gas-phase negative ion formation via e⁻ + VOBr2 → VBr2⁻ + O / r2SCAN-D4//ωB97X-D3(BJ) (remark: not checked against measurements) / 0 K thermochemical threshold energy: 4.48 eV
perovskite SrZrO3 with 6 Ca for Sr in 8 formula units, one quasi-random cell, stress-free / r2SCAN+rVV10 (remark: not checked against measurements) / ΔEf w.r.t. 0.25 SrZrO3 + 0.75 CaZrO3 (both perovskite): 38.1 meV per formula unit
gas-phase dissociation InMe(OMe)2 → InMe(OMe) + OCH3 / PBE0-D3(BJ)//ωB97X-D3(BJ) (remark: not checked against measurements) / D_0: 2.85 eV
gaseous ClF4, name: chlorine tetrafluoride / ωB97M-V without VV10//ωB97X-D3(BJ) / molecular dipole moment: 0.71 D
amorphous Si3N4 with 4.3 NH2 and 4.3 NH per nm², reaction [C5H7O2]* + Ru(tmm)(CO)3 → [C5H7O2]Ru(tmm)(CO)2* + CO (Ru(tmm)(CO)3 = tricarbonyl(trimethylenemethane)ruthenium) at a full inhibitor layer of acetylacetone (enol) (bound by Hacac + NH2* → C5H7O2* + NH3; 3.4 per nm²), 1.16 nm² cell, gas at 10 Pa / transition-state theory on ωB97M-V//r2SCAN+rVV10 (remark: not checked against measurements; its edge-sharing tetrahedra may be unusually reactive; one patch of a glass that a learned potential made; the slab has a lower form; with estimated vibrations) / kB T² d ln k_des/dT for the gaseous product at 250 °C: 0.13 eV / 250 °C desorption rate constant of the gaseous product, as log10(k/s⁻¹): 12.3
isolated neutral Ir–Au diatomic system, lowest electronic state found, relative to the separated-atom limit / scalar-relativistic PBE0 (remark: not checked against measurements; lacks spin-orbit coupling, which matters here) / energy relative to the separated atoms at R = 1.2 Å: 130.2 eV / energy relative to the separated atoms at R = 1.3 Å: 83.00 eV / energy relative to the separated atoms at R = 1.4 Å: 52.51 eV / energy relative to the separated atoms at R = 1.5 Å: 32.84 eV / energy relative to the separated atoms at R = 1.6 Å: 20.16 eV / energy relative to the separated atoms at R = 1.8 Å: 6.658 eV
Ru overlayer of adatoms on Al-terminated RuAl(100), in-plane cell area 1.07 nm² / rev-vdW-DF2 / Φ at 0.9 adsorbates per nm²: 3.56 eV / layer-averaged Bader charge of the adsorbates at a surface density of 0.9 nm⁻²: -1.99 e
interstitial H in amorphous Ga-Zn oxide (Ga:Zn = 1:1) / HSE06 hybrid DFT (remark: a learned potential made the glass; not checked against measurements; in r2SCAN it would probably ionise first at some sites; a larger cell would probably lower r2SCAN's barrier at some sites) / site-to-site standard deviation of the minimum single-hop barrier from metal-bound H to a hydroxyl, q = -1: 0.39 eV
In-Ga-Zn oxide (amorphous, 4:2:3 metal atomic ratio), Ga atom (bonded to 4 O; 3.24 Å from the defect) at interstitial H (charge +1; as a hydroxyl; nearest metals Zn at 2.5 Å, In at 2.6 Å, In at 2.9 Å, In at 3.1 Å and Ga at 3.2 Å) / HSE06 on r2SCAN geometries (remark: such values missed their lab check; a learned potential made the glass) / ⁷¹Ga quadrupolar coupling constant C_Q: 16.7 MHz
wz-AlN with a cation-site Gd concentration of 16.7%, 0 GPa, one Al40Gd8N48 quasirandom supercell, spatially uniform +P to −P switching through P6_3/mmc / r2SCAN+rVV10 (remark: not checked against measurements) / ferroelectric switching energy barrier: 266.1 meV per formula unit / relative energy of the reversed state (initial state = 0, dopants not redistributed): 7.2 meV per formula unit
MoO2Br2···NH3 reactant complex on the gas-phase addition pathway to MoO(NH2)(OH)Br2, multiplicity: singlet / ωB97X-D3(BJ) / scissile H–N bond distance: 1.02 Å / Mayer bond order for the hydrogen–nitrogen bond that undergoes cleavage in the reaction: 0.96 / Mo–N distance (bond formed in the reaction): 2.29 Å / Mayer bond order (MBO) of the Mo–N bond created during the reaction: 0.44 / H–O distance (bond formed in the reaction): 2.81 Å / Mayer bond order (MBO) of the H–O bond created during the reaction: 0.00
isolated neutral Na–Cu diatomic system, lowest state found, impact parameter b = 0, vs. Ecm / scalar-relativistic MP2 (remark: not checked against measurements) / r_min at 1 eV: 1.737 Å / r_min at 3 eV: 1.580 Å / r_min at 10 eV: 1.334 Å / r_min at 100 eV: 0.861 Å / r_min at 300 eV: 0.635 Å / r_min at 1000 eV: 0.4264 Å